DFT results

According to AM05, TaNb4N5 (space group Amm2) has a computed VBM–CBM gap of 0.0 eV.